Simulation summary

the intermediate in the aqueous oxidation of the Si-H bond of SiH-H on an edge of a ten-atom cage cut from silicon and capped with H, as on a (100) face (a cluster model of silicon) by H2O2, 3 further explicit waters, etchant at 1 mol/L, multistep oxidation; at this point: adduct; ωB97M-V/SMD//B3LYP-D4; Si-H Wiberg bond order (bond to the leaving group) 0.90; intrinsic atomic orbital charge on the central Si 0.52 e; intrinsic atomic orbital charge on the leaving H -0.16 e; Si-O Wiberg bond order (new bond) 0.35
first intermediate in the aqueous cleavage of the Si-H bond of SiHF2-H by HF2⁻, 3 further explicit waters, etchant at 1 mol/L, associative path; at this point: adduct; ωB97M-V/SMD//B3LYP-D4; Si-H Wiberg bond order (bond to the leaving group) 0.87; intrinsic atomic orbital charge on the central Si 1.48 e; intrinsic atomic orbital charge on the leaving H -0.22 e
intermediate in the aqueous cleavage of the Si-H bond of Si(SiH3)2(OH)-H (a cluster model of silicon) by OH⁻, 3 further explicit waters, etchant at 1 mol/L, associative path; at this point: adduct; ωB97M-V/SMD//B3LYP-D4; Si-H Wiberg bond order (bond to the leaving group) 0.89; intrinsic atomic orbital charge on the central Si 0.75 e; intrinsic atomic orbital charge on the leaving H -0.18 e
the transition state in the aqueous oxidation of the Si-H bond of SiH2(SiH3)-H (a cluster model of silicon) by H2O2, 3 further explicit waters, etchant at 1 mol/L, one-step oxidation; at this point: Si-O forms, H-O forms, Si-H breaks and O-O breaks; ωB97M-V/SMD//B3LYP-D4; Si-H Wiberg bond order (bond to the leaving group) 0.69; intrinsic atomic orbital charge on the central Si 0.59 e; intrinsic atomic orbital charge on the leaving H -0.12 e; Si-O Wiberg bond order (forming bond) 0.40
first transition state in the aqueous oxidation of the Si-H bond of Si(SiH3)2(OH)-H (a cluster model of silicon) by H2O2, 3 further explicit waters, etchant at 1 mol/L, multistep oxidation; at this point: Si-O forms and 3 H transfers; ωB97M-V/SMD//B3LYP-D4; Si-H Wiberg bond order (bond to the leaving group) 0.75; intrinsic atomic orbital charge on the central Si 0.77 e; intrinsic atomic orbital charge on the leaving H -0.28 e; Si-O Wiberg bond order (forming bond) 0.40
SiH3-H(aq), starting species, no attack yet on the dash-marked bond; ωB97M-V/SMD//B3LYP-D4; Si-H Wiberg bond order (bond to the leaving group) 0.97; intrinsic atomic orbital charge on the central Si 0.59 e; intrinsic atomic orbital charge on the leaving H -0.15 e; HOMO energy -12.002 eV; LUMO energy (may be a diffuse state) 1.336 eV
second transition state in the aqueous oxidation of the Si-H bond of SiH(SiH3)2-H (a cluster model of silicon) by ClO⁻, 3 further explicit waters, etchant at 1 mol/L, multistep oxidation; at this point: H-O forms, Si-H breaks and O-Cl breaks; ωB97M-V/SMD//B3LYP-D4; Si-H Wiberg bond order (bond to the leaving group) 0.64; intrinsic atomic orbital charge on the central Si 0.51 e; intrinsic atomic orbital charge on the leaving H -0.11 e
first transition state in the aqueous cleavage of the Si-H bond of SiH(SiH3)2-H (a cluster model of silicon) by H2F3⁻, 3 further explicit waters, etchant at 1 mol/L, associative path; at this point: Si-F forms and 2 H transfers; ωB97M-V/SMD//B3LYP-D4; Si-H Wiberg bond order (bond to the leaving group) 0.92; intrinsic atomic orbital charge on the central Si 0.40 e; intrinsic atomic orbital charge on the leaving H -0.15 e; Si-F Wiberg bond order (forming bond) 0.18
intermediate in the aqueous cleavage of the Si-H bond of Si(OSiH3)3-H (a cluster model of silicon's native oxide) by water (helped by HF), 3 further explicit waters, etchant at 1 mol/L, associative path; at this point: adduct; ωB97M-V/SMD//B3LYP-D4; Si-H Wiberg bond order (bond to the leaving group) 0.80; intrinsic atomic orbital charge on the central Si 1.61 e; intrinsic atomic orbital charge on the leaving H -0.24 e
intermediate in the aqueous cleavage of the Si-H bond of Si(OSiH3)(SiH3)2-H (a cluster model of silicon's native oxide) by F⁻, 3 further explicit waters, etchant at 1 mol/L, associative path; at this point: adduct; ωB97M-V/SMD//B3LYP-D4; Si-H Wiberg bond order (bond to the leaving group) 0.92; intrinsic atomic orbital charge on the central Si 0.69 e; intrinsic atomic orbital charge on the leaving H -0.14 e; Si-F Wiberg bond order (new bond) 0.14
second transition state in the aqueous cleavage of the Si-H bond of Si(OSiH3)3-H (a cluster model of silicon's native oxide) by water (helped by HF), 3 further explicit waters, etchant at 1 mol/L, associative path; at this point: Si-H breaks and 2 H transfers; ωB97M-V/SMD//B3LYP-D4; Si-H Wiberg bond order (bond to the leaving group) 0.38; intrinsic atomic orbital charge on the central Si 1.77 e; intrinsic atomic orbital charge on the leaving H -0.27 e
Si(GeH3)2(SiH3)-H(aq), starting species, no attack yet on the dash-marked bond; ωB97M-V/SMD//B3LYP-D4; Si-H Wiberg bond order (bond to the leaving group) 0.96; intrinsic atomic orbital charge on the central Si 0.09 e; intrinsic atomic orbital charge on the leaving H -0.10 e; HOMO energy -9.526 eV; LUMO energy (may be a diffuse state) 1.182 eV
the second transition state in the aqueous cleavage of the Si-H bond of Si(OSiH3)(SiH3)2-H (a cluster model of silicon's native oxide) by HF, 3 further explicit waters, etchant at 1 mol/L, associative path; at this point: Si-H breaks and H transfer; ωB97M-V/SMD//B3LYP-D4; Si-H Wiberg bond order (bond to the leaving group) 0.38; intrinsic atomic orbital charge on the central Si 0.95 e; intrinsic atomic orbital charge on the leaving H -0.32 e
intermediate in the aqueous cleavage of the Si-H bond of Si(OH)-H on an edge of a ten-atom cage cut from silicon and capped with H, as on a (100) face (a cluster model of silicon) by HF, 3 further explicit waters, etchant at 1 mol/L, associative path; at this point: adduct; ωB97M-V/SMD//B3LYP-D4; Si-H Wiberg bond order (bond to the leaving group) 0.86; intrinsic atomic orbital charge on the central Si 0.94 e; intrinsic atomic orbital charge on the leaving H -0.19 e; Si-F Wiberg bond order (new bond) 0.35
the intermediate in the aqueous oxidation of the Si-H bond of Si(AsH2)(SiH3)(OH)-H (a cluster model of silicon with arsenic) by H2O2, 3 further explicit waters, etchant at 1 mol/L, multistep oxidation; at this point: adduct; ωB97M-V/SMD//B3LYP-D4; Si-H Wiberg bond order (bond to the leaving group) 0.86; intrinsic atomic orbital charge on the central Si 0.97 e; intrinsic atomic orbital charge on the leaving H -0.20 e
intermediate in the aqueous cleavage of the Si-H bond of Si(SiH3)2(OH)-H (a cluster model of silicon) by F⁻, 3 further explicit waters, etchant at 1 mol/L, associative path; at this point: adduct; ωB97M-V/SMD//B3LYP-D4; Si-H Wiberg bond order (bond to the leaving group) 0.90; intrinsic atomic orbital charge on the central Si 0.74 e; intrinsic atomic orbital charge on the leaving H -0.17 e; Si-F Wiberg bond order (new bond) 0.31
the second transition state in the aqueous cleavage of the Si-H bond of Si(OSiH3)(SiH3)2-H (a cluster model of silicon's native oxide) by OH⁻, 3 further explicit waters, etchant at 1 mol/L, associative path; at this point: Si-H breaks and 2 H transfers; ωB97M-V/SMD//B3LYP-D4; Si-H Wiberg bond order (bond to the leaving group) 0.15; intrinsic atomic orbital charge on the central Si 1.01 e; intrinsic atomic orbital charge on the leaving H -0.36 e
intermediate in the aqueous cleavage of the Si-H bond of Si-H on the dimer of a nine-atom cage cut from Si(100) and capped with H (a cluster model of silicon) by water, 3 further explicit waters, in pure water, associative path; at this point: adduct; ωB97M-V/SMD//B3LYP-D4; Si-H Wiberg bond order (bond to the leaving group) 0.89; intrinsic atomic orbital charge on the central Si 0.39 e; intrinsic atomic orbital charge on the leaving H -0.15 e; Si-O Wiberg bond order (new bond) 0.36
intermediate in the aqueous cleavage of the Si-H bond of Si(OSiH3)3-H (a cluster model of silicon's native oxide) by HF with acetic acid, 3 further explicit waters, etchant at 1 mol/L, its parts already together, associative path; at this point: adduct; ωB97M-V/SMD//B3LYP-D4; Si-H Wiberg bond order (bond to the leaving group) 0.82; intrinsic atomic orbital charge on the central Si 1.63 e; intrinsic atomic orbital charge on the leaving H -0.23 e; Si-F Wiberg bond order (new bond) 0.40
second transition state in the aqueous oxidation of the Si-H bond of Si(OH)3-H by peracetic acid, 3 further explicit waters, etchant at 1 mol/L, multistep oxidation; at this point: 2 H transfers; ωB97M-V/SMD//B3LYP-D4; Si-H Wiberg bond order (bond to the leaving group) 0.80; intrinsic atomic orbital charge on the central Si 1.62 e; intrinsic atomic orbital charge on the leaving H -0.24 e
intermediate in the aqueous cleavage of the Si-H bond of Si(GeH3)2F-H (a cluster model of SiGe) by HF, 3 further explicit waters, etchant at 1 mol/L, associative path; at this point: adduct; ωB97M-V/SMD//B3LYP-D4; Si-H Wiberg bond order (bond to the leaving group) 0.91; intrinsic atomic orbital charge on the central Si 0.88 e; intrinsic atomic orbital charge on the leaving H -0.17 e
intermediate in the aqueous cleavage of the Si-H bond of Si(OSiH3)3-H (a cluster model of silicon's native oxide) by F⁻ with NH4⁺, 3 further explicit waters, etchant at 1 mol/L, its parts already together, associative path; at this point: adduct; ωB97M-V/SMD//B3LYP-D4; Si-H Wiberg bond order (bond to the leaving group) 0.82; intrinsic atomic orbital charge on the central Si 1.65 e; intrinsic atomic orbital charge on the leaving H -0.24 e; Si-F Wiberg bond order (new bond) 0.41
transition state in the aqueous oxidation of the Si-H bond of Si(SiH3)3-H (a cluster model of silicon) by HOCl, 3 further explicit waters, etchant at 1 mol/L, one-step oxidation; at this point: Si-O forms, H-O forms, Si-H breaks, O-Cl breaks and 2 H transfers; ωB97M-V/SMD//B3LYP-D4; Si-H Wiberg bond order (bond to the leaving group) 0.59; intrinsic atomic orbital charge on the central Si 0.02 e; intrinsic atomic orbital charge on the leaving H 0.04 e; Si-O Wiberg bond order (forming bond) 0.11
the first transition state in the aqueous cleavage of the Si-H bond of Si(OSiH3)(SiH3)(OH)-H (a cluster model of silicon with oxygen) by water, 3 further explicit waters, in pure water, associative path; at this point: Si-O forms and 2 H transfers; ωB97M-V/SMD//B3LYP-D4; Si-H Wiberg bond order (bond to the leaving group) 0.83; intrinsic atomic orbital charge on the central Si 1.25 e; intrinsic atomic orbital charge on the leaving H -0.23 e; Si-O Wiberg bond order (forming bond) 0.49
intermediate in the aqueous oxidation of the Si-H bond of Si-H at a corner of a ten-atom cage cut from silicon and capped with H, as on a (111) face (a cluster model of silicon) by H2O2, 3 further explicit waters, etchant at 1 mol/L, multistep oxidation; at this point: adduct; ωB97M-V/SMD//B3LYP-D4; Si-H Wiberg bond order (bond to the leaving group) 0.89; intrinsic atomic orbital charge on the central Si 0.31 e; intrinsic atomic orbital charge on the leaving H -0.14 e; Si-O Wiberg bond order (new bond) 0.29
intermediate in the aqueous oxidation of the Si-H bond of Si(SiH3)2F-H (a cluster model of silicon) by H2O2, 3 further explicit waters, etchant at 1 mol/L, multistep oxidation; at this point: adduct; ωB97M-V/SMD//B3LYP-D4; Si-H Wiberg bond order (bond to the leaving group) 0.90; intrinsic atomic orbital charge on the central Si 0.77 e; intrinsic atomic orbital charge on the leaving H -0.17 e; Si-O Wiberg bond order (new bond) 0.41
the first transition state in the aqueous cleavage of the Si-H bond of Si(SiH3)2(OH)-H (a cluster model of silicon) by HF, 3 further explicit waters, etchant at 1 mol/L, associative path; at this point: Si-F forms and 2 H transfers; ωB97M-V/SMD//B3LYP-D4; Si-H Wiberg bond order (bond to the leaving group) 0.91; intrinsic atomic orbital charge on the central Si 0.71 e; intrinsic atomic orbital charge on the leaving H -0.16 e; Si-F Wiberg bond order (forming bond) 0.25
intermediate in the aqueous cleavage of the Si-H bond of Si(GeH3)(OH)2-H (a cluster model of SiGe) by OH⁻, 3 further explicit waters, etchant at 1 mol/L, associative path; at this point: adduct; ωB97M-V/SMD//B3LYP-D4; Si-H Wiberg bond order (bond to the leaving group) 0.81; intrinsic atomic orbital charge on the central Si 1.39 e; intrinsic atomic orbital charge on the leaving H -0.24 e
Si(SiH3)(OH)2-H(aq), starting species, no attack yet on the dash-marked bond; ωB97M-V/SMD//B3LYP-D4; Si-H Wiberg bond order (bond to the leaving group) 0.87; intrinsic atomic orbital charge on the central Si 1.24 e; intrinsic atomic orbital charge on the leaving H -0.21 e; HOMO energy -10.141 eV; LUMO energy (may be a diffuse state) 0.832 eV
second transition state in the aqueous oxidation of the Si-H bond of Si(GeH3)(SiH3)(OH)-H (a cluster model of SiGe) by HO2⁻, 3 further explicit waters, etchant at 1 mol/L, multistep oxidation; at this point: H-O forms, Si-H breaks, O-O breaks and H transfer; ωB97M-V/SMD//B3LYP-D4; Si-H Wiberg bond order (bond to the leaving group) 0.53; intrinsic atomic orbital charge on the central Si 0.91 e; intrinsic atomic orbital charge on the leaving H -0.17 e
intermediate in the aqueous cleavage of the Si-H bond of Si(SiH3)3-H (a cluster model of silicon) by F⁻ with NH4⁺, 3 further explicit waters, etchant at 1 mol/L, its parts already together, associative path; at this point: adduct; ωB97M-V/SMD//B3LYP-D4; Si-H Wiberg bond order (bond to the leaving group) 0.91; intrinsic atomic orbital charge on the central Si 0.34 e; intrinsic atomic orbital charge on the leaving H -0.14 e; Si-F Wiberg bond order (new bond) 0.25
the intermediate in the aqueous cleavage of the Si-H bond of Si(GeH3)(SiH3)(OH)-H (a cluster model of SiGe) by OH⁻, 3 further explicit waters, etchant at 1 mol/L, associative path; at this point: adduct; ωB97M-V/SMD//B3LYP-D4; Si-H Wiberg bond order (bond to the leaving group) 0.85; intrinsic atomic orbital charge on the central Si 0.98 e; intrinsic atomic orbital charge on the leaving H -0.20 e